DFT results

C1 Ga1 Mn1 Zr1 (space group P-6m2, No. 187) by PBEsol => ρ_calc 7.011 g/cm3, mean nearest-neighbor separation 2.248 Å, a 3.111 Å, unit cell dimension c 12.88 Å, mean distance between the zirconium site and the 3 closest atoms 2.266 Å
As1 Ba1 O8 P1 Sr2 (space group R3m, No. 160) by r2SCAN => ρ_calc 5.006 g/cm3, mean nearest-neighbor separation 1.843 Å, a 5.552 Å, unit cell dimension c 20.37 Å, mean distance between the barium site and the 6 closest atoms 2.699 Å
Au4Ag4Si (space group I4/mmm) by r2SCAN => ρ_calc 13.45 g/cm3, mean nearest-neighbor separation 2.769 Å, a 9.347 Å, unit cell dimension c 3.526 Å, mean distance between the silicon site and the 12 closest atoms 2.886 Å
Cu2 Ge1 S3 Te1 Zn1 (space group P1, No. 1), P1 chemical order, 42% hetero-pairs by r2SCAN => ρ_calc 4.949 g/cm3, mean nearest-neighbor separation 2.318 Å, a 6.698 Å, unit-cell parameter b 6.732 Å, unit cell dimension c 7.735 Å